Cs3Fe2Ti2O8 in P-4 by PBE => V/N 20.6 Å3/atom
SrOsH8 (strontium osmium hydride) in #68 by PBE => net spin moment 0.00 μ_B/atom
MnH2 in I4/mmm by r²SCAN => net spin moment 1.00 μ_B/atom
VW4C5 in R-3m by r²SCAN => heat of formation -0.18 eV/atom
SrCrAsF in #129 by r²SCAN => net spin moment 0.00 μ_B/atom
Cs4Cr6S7 (cesium chromium sulfide) in #6 by r2SCAN+rVV10 => V/N 26.3 Å3/atom
LiNbN2 in C2/c by r2SCAN+rVV10 => mass density 5.28 g/cm3, decomposition energy (negative if stable) -38 meV per atom, cohesive energy E_c 5.68 eV/atom
orthorhombic IrSi by PBE => modulus of elasticity in shear 83.6 GPa, Young's modulus E 222 GPa
K2TiTeO6 in #146 by PBE => heat of formation -1.92 eV/atom
BeAlB in P-3m1 by r²SCAN => incompressibility 142 GPa
OsPS in #14 by r²SCAN => V/N 15.4 Å3/atom
KCrBr2F2 in #189 by r2SCAN+U => V/N 22.6 Å3/atom